Computed values

crystal & case & method & remark & result \\
\hline
thermal ALD NiSi film on a NiSi(111) substrate with mixed Ni/Si termination, dosed with Ni(C5H4C2H5)2, then SiH$_{4}$, then H$_{2}$ & doses: 10 Pa for 2 s then 100 Pa for 10 s then 100 Pa for 10 s, with 5 s purges & a mean-field microkinetic model on optB88-vdW//rev-vdW-DF2 (worse than guessing on published processes) & this model missed its lab check; growth from the precursor alone may be false; the model has no sink for the precursor's carbon, so any that stays limits growth & minimum temperature of the ALD window, scanned from 50 to 400 °C 75 °C \\
thermal ALD cycle PtF$_{6}$ / purge / H$_{2}$ / purge for Pt on Pt(111) & doses: 10 Pa for 2 s then 100 Pa for 10 s, with 5 s purges & a mean-field microkinetic model on optB88-vdW//rev-vdW-DF2 (worse than guessing on published processes) & this model missed its lab check & minimum temperature of the ALD window, scanned from 50 to 400 °C 50 °C; high-temperature end of the ALD window for a scan from 50 to 400 °C 175 °C \\